First-principles data

In-Ga-Zn oxide (amorphous, 1:3:6 metal atomic ratio), O atom (bonded to 1 In, 1 Ga and 2 Zn; 2.48 Å from the defect) at interstitial H (charge +1; as a hydroxyl; nearest metals Ga at 2.4 Å, Zn at 2.4 Å, Ga at 2.6 Å, In at 2.9 Å and Ga at 3.1 Å) by HSE06 on r²SCAN geometries (remark: such values missed their lab check; a learned potential made the glass) => electric quadrupole coupling constant C_Q of the O-17 nucleus 2.87 MHz
amorphous In-Ga oxide (In:Ga = 1:1), O atom (bonded to 3 Ga; 2.55 Å from the defect) at interstitial H (charge -1; as H on metal; nearest metals Ga at 1.6 Å, Ga at 2.0 Å, Ga at 2.8 Å, In at 3.2 Å and In at 3.2 Å) by LAK on r²SCAN geometries (remark: such values missed their lab check; a learned potential made the glass; usually not the lowest form at this charge) => electric quadrupole coupling constant C_Q of the O-17 nucleus 3.91 MHz
In-Ga-Zn oxide (amorphous, 1:1:2 metal atomic ratio), O atom (bonded to 2 Ga and 1 Zn; 2.90 Å from the defect) at interstitial H (charge -1; as H on metal; nearest metals Ga at 1.6 Å, Zn at 2.1 Å, Zn at 3.0 Å, In at 3.2 Å and Zn at 3.3 Å) by DFT-r2SCAN (remark: such values missed their lab check; a learned potential made the glass; usually not the lowest form at this charge; includes a lasting rearrangement of the glass) => electric quadrupole coupling constant C_Q of the O-17 nucleus 4.51 MHz, electric field gradient asymmetry parameter 0.82
reduced-density amorphous InGaZnO4 (ρ = 4.75 g cm⁻³), O atom (bonded to 1 In, 1 Ga and 2 Zn at 1.90 to 2.17 Å), defect-free, melt-quenched sample 1 by r²SCAN with semicore states (remark: such values missed their lab check; a learned potential made the glass) => electric quadrupole coupling constant C_Q of the O-17 nucleus 2.19 MHz
amorphous In-Ga-Zn oxide (In:Ga:Zn = 4:1:1), O atom (bonded to 3 In; 2.56 Å from the defect) at interstitial H (charge +1; as a hydroxyl; nearest metals In at 2.6 Å, Zn at 2.6 Å, In at 2.7 Å, In at 2.8 Å and Ga at 3.2 Å) by HSE06 on r²SCAN geometries (remark: such values missed their lab check; a learned potential made the glass; the sign means little, as η is near 1) => electric quadrupole coupling constant C_Q of the O-17 nucleus 5.87 MHz
amorphous GaZnO_x (Ga/Zn = 5/1), O atom (bonded to 2 Ga and 2 Zn; 3.64 Å from the defect) at an O vacancy (charge +2; the missing O was bonded to 2 Ga and 2 Zn; nearest metals Ga at 2.2 Å, Ga at 2.4 Å, Zn at 2.5 Å, Zn at 2.7 Å and Ga at 3.0 Å) by HSE06 on r²SCAN geometries (remark: such values missed their lab check; a learned potential made the glass; includes a lasting rearrangement of the glass) => electric quadrupole coupling constant C_Q of the O-17 nucleus 3.85 MHz
In-Ga-Zn oxide (amorphous, 2:1:3 metal atomic ratio), O atom (bonded to 1 In, 1 Ga and 2 Zn; 2.95 Å from the defect) at interstitial H (charge -1; as a hydroxyl; nearest metals Zn at 2.3 Å, Zn at 2.4 Å, Zn at 2.5 Å, In at 2.5 Å and Zn at 2.7 Å) by HSE06 on r²SCAN geometries (remark: such values missed their lab check; a learned potential made the glass; it may ionize in a larger cell; metals trap two of the electrons, and in HSE06 such forms are almost never as stable as charge +1; includes a lasting rearrangement of the glass) => electric quadrupole coupling constant C_Q of the O-17 nucleus -1.89 MHz
amorphous In-Zn oxide (In:Zn = 1:5), O atom (bonded to 1 In and 3 Zn; 2.79 Å from the defect) at an O vacancy holding one H (charge +1; as H on metal; the missing O was bonded to 1 In and 3 Zn; nearest metals Zn at 1.9 Å, Zn at 2.0 Å, In at 2.4 Å, Zn at 2.8 Å and Zn at 3.1 Å) by HSE06 on r²SCAN geometries (remark: such values missed their lab check; a learned potential made the glass) => electric quadrupole coupling constant C_Q of the O-17 nucleus 3.34 MHz
In-Ga-Zn oxide (amorphous, 2:1:2 metal atomic ratio), O atom (bonded to 1 Ga and 3 Zn; 1.88 Å from the defect) at an O vacancy holding one H (charge -1; as H on metal; the missing O was bonded to 2 In and 2 Zn; nearest metals Zn at 2.0 Å, In at 2.1 Å, In at 2.3 Å, Zn at 2.4 Å and Ga at 2.7 Å) by HSE06 on r²SCAN geometries (remark: such values missed their lab check; a learned potential made the glass; it may ionize in a larger cell; metals trap two of the electrons, and in HSE06 such forms are almost never as stable as charge +1) => electric quadrupole coupling constant C_Q of the O-17 nucleus -2.12 MHz
amorphous InZnO_x (In/Zn = 1/3), O atom (bonded to 4 Zn at 1.93 to 2.01 Å), defect-free, melt-quenched sample 2 by DFT-r2SCAN (remark: such values missed their lab check; a learned potential made the glass) => electric quadrupole coupling constant C_Q of the O-17 nucleus 2.15 MHz, electric field gradient asymmetry parameter 0.64
In-Ga-Zn oxide (amorphous, 5:1:3 metal atomic ratio), O atom (bonded to 4 In; 3.73 Å from the defect) at an O vacancy holding one H (charge +1; as H on metal; the missing O was bonded to 2 In, 1 Ga and 1 Zn; nearest metals In at 2.0 Å, In at 2.2 Å, Zn at 2.5 Å, Ga at 2.8 Å and Zn at 3.6 Å) by HSE06 on r²SCAN geometries (remark: such values missed their lab check; a learned potential made the glass; the structure isn't a minimum in HSE06; the sign means little, as η is near 1) => electric quadrupole coupling constant C_Q of the O-17 nucleus -2.60 MHz
amorphous InGaO_x (In/Ga = 1/2), O atom (bonded to 3 In and 1 Ga; to 2 In and 1 Ga without the defect; 2.81 Å from the defect) at an O vacancy holding one H (charge +1; as H on metal; the missing O was bonded to 4 In; nearest metals In at 2.1 Å, In at 2.2 Å, In at 2.3 Å, Ga at 3.3 Å and In at 3.6 Å) by HSE06 on r²SCAN geometries (remark: such values missed their lab check; a learned potential made the glass) => electric quadrupole coupling constant C_Q of the O-17 nucleus 5.67 MHz
amorphous In-Zn oxide (In:Zn = 1:2), O atom (bonded to 4 Zn at 1.97 to 2.02 Å), defect-free, quenched sample 1 by LAK on r²SCAN geometries (remark: such values missed their lab check; a learned potential made the glass) => electric quadrupole coupling constant C_Q of the O-17 nucleus 2.48 MHz
In-Ga-Zn oxide (amorphous, 10:1:1 metal atomic ratio), O atom (bonded to 3 In and 1 Ga at 1.89 to 2.29 Å), defect-free, melt-quenched sample 2 by r²SCAN with semicore states (remark: such values missed their lab check; a learned potential made the glass) => electric quadrupole coupling constant C_Q of the O-17 nucleus -2.03 MHz
amorphous In-Ga-Zn oxide (In:Ga:Zn = 2:2:1), O atom (bonded to 3 In and 1 Zn; 3.86 Å from the defect) at interstitial H (charge +1; as a hydroxyl; nearest metals Ga at 2.5 Å, Zn at 2.6 Å, In at 2.8 Å, In at 2.8 Å and In at 3.0 Å) by DFT-r2SCAN (remark: such values missed their lab check; a learned potential made the glass) => electric quadrupole coupling constant C_Q of the O-17 nucleus -2.56 MHz, electric field gradient asymmetry parameter 0.74
In-Ga-Zn oxide (amorphous, 1:1:4 metal atomic ratio), O atom (neighbours Ga at 1.80 Å (which has 4 O), Zn at 1.97 Å (4 O), In at 2.30 Å (6 O); 2.45 Å from the defect) at interstitial H (charge -1; as H on metal; nearest metals In at 1.8 Å, Ga at 2.4 Å, Zn at 2.6 Å, Zn at 2.7 Å and Ga at 3.3 Å) by DFT-r2SCAN (remark: such values missed their lab check; a learned potential made the glass; usually not the lowest form at this charge) => electric quadrupole coupling constant C_Q of the O-17 nucleus -3.96 MHz, electric field gradient asymmetry parameter 0.87
amorphous In-Ga-Zn oxide (In:Ga:Zn = 3:1:1), O atom (bonded to 1 In, 1 Ga and 1 Zn; 3.91 Å from the defect) at interstitial H (charge -1; as a hydroxyl; nearest metals In at 2.5 Å, Zn at 2.7 Å, In at 2.7 Å, In at 2.8 Å and In at 3.1 Å) by HSE06 on r²SCAN geometries (remark: such values missed their lab check; a learned potential made the glass; it may ionize in a larger cell; metals trap two of the electrons, and in HSE06 such forms are almost never as stable as charge +1; includes a lasting rearrangement of the glass) => electric quadrupole coupling constant C_Q of the O-17 nucleus 4.55 MHz
amorphous InGaO_x (In/Ga = 3/1), O atom (bonded to 3 In and 1 Ga; 3.21 Å from the defect) at an O vacancy holding one H (charge +1; as H on metal; the missing O was bonded to 3 In and 1 Ga; nearest metals Ga at 1.7 Å, In at 2.2 Å, In at 2.5 Å, Ga at 3.3 Å and In at 3.4 Å) by LAK on r²SCAN geometries (remark: such values missed their lab check; a learned potential made the glass) => electric quadrupole coupling constant C_Q of the O-17 nucleus 3.06 MHz
amorphous In-Ga-Zn oxide (In:Ga:Zn = 3:2:1), O atom (bonded to 1 In, 1 Ga and 1 Zn; 3.90 Å from the defect) at interstitial H (charge -1; as H on metal; nearest metals In at 1.9 Å, In at 1.9 Å, Zn at 2.7 Å, In at 3.2 Å and In at 3.3 Å) by HSE06 on r²SCAN geometries (remark: such values missed their lab check; a learned potential made the glass; usually not the lowest form at this charge) => electric quadrupole coupling constant C_Q of the O-17 nucleus 5.20 MHz
In-Ga-Zn oxide (amorphous, 2:1:1 metal atomic ratio), O atom (bonded to 2 In and 2 Zn; 2.77 Å from the defect) at an O vacancy (charge +2; the missing O was bonded to 3 In and 1 Zn; nearest metals In at 2.4 Å, Zn at 2.5 Å, In at 2.6 Å, In at 2.6 Å and In at 3.4 Å) by HSE06 on r²SCAN geometries (remark: such values missed their lab check; a learned potential made the glass) => electric quadrupole coupling constant C_Q of the O-17 nucleus -1.82 MHz
amorphous GaZnO_x (Ga/Zn = 2/1), O atom (bonded to 1 Ga and 2 Zn; 3.66 Å from the defect) at an O vacancy (charge 0; the missing O was bonded to 1 Ga and 2 Zn; nearest metals Zn at 1.3 Å, Ga at 1.8 Å, Zn at 2.8 Å, Ga at 3.0 Å and Zn at 3.1 Å) by LAK on r²SCAN geometries (remark: such values missed their lab check; a learned potential made the glass; includes a lasting rearrangement of the glass) => electric quadrupole coupling constant C_Q of the O-17 nucleus 5.35 MHz
amorphous In-Ga-Zn oxide (In:Ga:Zn = 1:4:1), O atom (bonded to 3 Ga at 1.87 to 1.93 Å), defect-free, quenched sample 2 by r²SCAN with semicore states (remark: such values missed their lab check; a learned potential made the glass) => electric quadrupole coupling constant C_Q of the O-17 nucleus 5.28 MHz
In-Ga-Zn oxide (amorphous, 4:2:3 metal atomic ratio), O atom (bonded to 1 In, 1 Ga and 1 Zn; 2.89 Å from the defect) at interstitial H (charge +1; as a hydroxyl; nearest metals Zn at 2.3 Å, Zn at 2.4 Å, Zn at 2.8 Å, In at 2.9 Å and Zn at 2.9 Å) by LAK on r²SCAN geometries (remark: such values missed their lab check; a learned potential made the glass; the sign means little, as η is near 1) => electric quadrupole coupling constant C_Q of the O-17 nucleus -3.02 MHz
In-Ga-Zn oxide (amorphous, 3:1:2 metal atomic ratio), O atom (bonded to 2 In and 2 Ga; 2.99 Å from the defect) at interstitial H (charge -1; as H on metal; nearest metals Zn at 1.6 Å, In at 2.1 Å, Zn at 2.6 Å, Zn at 2.7 Å and Zn at 3.1 Å) by HSE06 on r²SCAN geometries (remark: such values missed their lab check; a learned potential made the glass; usually not the lowest form at this charge) => electric quadrupole coupling constant C_Q of the O-17 nucleus 3.16 MHz